compound  space group  method  bulk modulus [GPa]
Sn1 Ta1  P2_13  PET-OMAD-S (machine-learned potential)  152